Simulation summary

When an ordered monolayer of the phosphonic acid C18H39O3P (R-PO(OH)2 → RPO3H* + ½ H2, R = octadecyl) on (111) face of bare copper (4.55 molecules per nm², 1 per cell) is calculated with rev-vdW-DF2 (remark: not checked against measurements), the ΔE_rxn per molecule (vs uncoated surface + gas, negative if favourable) is -2.73 eV, the grafting energy per unit area from the vapour onto the ungrafted surface (negative = favourable) is -12.4 eV/nm² and the substrate work function before coating is 5.08 eV.